First-principles data

A Ga atom (with a share of the trapped electrons; neighbours O at 1.84, 1.89 and 1.90 Å; nearest metal In at 2.60 Å; 2.03 Å from the defect) at an O vacancy holding one H (charge -1; as H on metal; the missing O was bonded to 1 Ga and 3 Zn; nearest metals Zn at 2.0 Å, Ga at 2.0 Å, In at 2.1 Å, Zn at 2.8 Å and Ga at 2.9 Å) in amorphous InGaZnO4 (cooled at 3 K/ps) was studied in r2SCAN meta-GGA (remark: not checked against measurements; a learned potential made the glass; metals trap two of the electrons, and in HSE06 such forms are almost never as stable as charge +1; without the cell's charged background, about 0.2 eV higher per unit of positive charge; with the core hole its sign may differ), where its initial-state Ga 1s core-level binding energy shift relative to the Ga average in the defect-free film equals -0.19 eV and its ΔEB(Ga 1s, initial state) with respect to the same site in the defect-free cell equals 0.07 eV.